Simulation summary

C2H8FN4O4P (Cc)
functional: r²SCAN+D3(BJ)
remark: doubtful
conduction-band effective mass: 3.40 m₀

AuVO3 (R-3)
functional: EV93
conduction-band effective mass: 2.42 m₀

C5H5ClIN (No. 11)
functional: r²SCAN+D4
remark: doubtful
conduction-band effective mass: 2.82 m₀

Al6Si5 (No. 167)
functional: HSE06
conduction-band effective mass: 0.24 m₀

Rb2SrF2I2 (I4/mmm)
functional: PBEsol+D3
conduction-band effective mass: 0.33 m₀

SrGe2I6 (No. 12), +2% biaxial strain in the (001) plane, other dimensions held
functional: r2SCAN
conduction-band effective mass: 0.53 m₀

Ta2SnO6 (C2/c), at 5 GPa
functional: PBEsol
remark: doubtful
conduction-band effective mass: 1.40 m₀

C10H24P2O4 (No. 12), -2% uniaxial strain along [001]
functional: rVV10
conduction-band effective mass: 2.33 m₀

MgCdS2 (P3m1), -1% biaxial strain in the (10-10) plane
functional: PBEsol
conduction-band effective mass: 0.19 m₀

Mg4SnSiO8 (No. 156), +1% uniaxial strain along [1-100]
functional: r2SCAN
conduction-band effective mass: 0.45 m₀

SiSn (No. 156)
functional: PBEsol
remark: doubtful: the gap is so narrow that the bands may be inverted
conduction-band effective mass: 0.12 m₀

Pb2BO3Br (No. 150)
functional: PBEsol
conduction-band effective mass: 0.93 m₀